Calculated properties

| Compound | Space group | Theory | Field gradient Vzz (Cs) [×10²¹ V/m²] | Field gradient's asymmetry (Cs) | Quadrupole coupling size (Cs) [MHz] | Highest NQR line (Cs) [MHz] | Field gradient Vzz (Hf) [×10²¹ V/m²] | Field gradient's asymmetry (Hf) |
|---|---|---|---|---|---|---|---|---|
| HfCs2Br4Cl2 | C2/m | r²SCAN+rVV10 | 1.47 | 0.98 | 0.122 | 0.023 | -11.0 | 0.03 |